* AuTiF6 [C2/m]: r2SCAN+U+rVV10 average Bader volume of Au 18.8 Å3, average Bader volume of Ti 6.5 Å3, average Bader volume of F 13.8 Å3
* Gd2VO4(AsO4) [I-4m2]: r2SCAN meta-GGA average Bader volume of Gd 13.9 Å3, average Bader volume of V 7.5 Å3, average Bader volume of As 7.7 Å3, average Bader volume of O 15.1 Å3
* CdGaICl4 [C2/m]: r2SCAN+rVV10 average Bader volume of Cd 19.4 Å3, average Bader volume of Ga 10.8 Å3, average Bader volume of I 44.3 Å3, average Bader volume of Cl 31.4 Å3
* dizirconium silicide (Zr2Si) [Pnma]: r2SCAN meta-GGA average Bader volume of Zr 17.2 Å3, average Bader volume of Si 25.2 Å3
* Fe3Rh5 [Cmmm]: r2SCAN meta-GGA average Bader volume of Fe 10.1 Å3, average Bader volume of Rh 15.6 Å3
* C18H8N2 [P2_1/c]: r2SCAN+rVV10 average Bader volume of C 11.8 Å3, average Bader volume of H 6.4 Å3, average Bader volume of N 16.3 Å3
* Ba6Re2ON6 [R-3]: r2SCAN meta-GGA average Bader volume of Ba 26.6 Å3, average Bader volume of Re 22.4 Å3, average Bader volume of O 15.9 Å3, average Bader volume of N 17.6 Å3
* Ir2MnAl [P4/mmm]: r2SCAN meta-GGA average Bader volume of Ir 20.6 Å3, average Bader volume of Mn 9.4 Å3, average Bader volume of Al 4.2 Å3
* Ba5Re3O15F [P6_3cm]: r2SCAN meta-GGA average Bader volume of Ba 23.9 Å3, average Bader volume of Re 10.5 Å3, average Bader volume of O 15.1 Å3, average Bader volume of F 21.7 Å3
* Fr2PtH6 [Fm-3m]: r2SCAN meta-GGA average Bader volume of Fr 44.8 Å3, average Bader volume of Pt 21.1 Å3, average Bader volume of H 10.7 Å3
* Sr2YAu2 [P4/mbm]: r2SCAN meta-GGA average Bader volume of Sr 20.7 Å3, average Bader volume of Y 29.7 Å3, average Bader volume of Au 38.9 Å3
* HoPdIn [P-62m]: r2SCAN meta-GGA average Bader volume of Ho 16.8 Å3, average Bader volume of Pd 24.3 Å3, average Bader volume of In 23.0 Å3